Calculated properties

Formula & Case & Functional & d(As–N) for the 4th nearest N atom [Å] & k_stretch(As–N) for the 4th nearest N [eV/Å²] \\
\hline
gallium(III) nitride (GaN) & As_i center, defect charge of +3 & DFT-HSE06 & 2.57 & 0.2 \\